Calculated properties

Within r²SCAN, a dilute Mg impurity in Ta5NbC6 [C2/m] is found to have a heat of solution of Mg on Nb's site of -0.26 eV, a heat of solution of Mg on Nb's site at saturation of -0.26 eV and a change of volume by one atom of Mg on Nb's site of -0.6 Å³.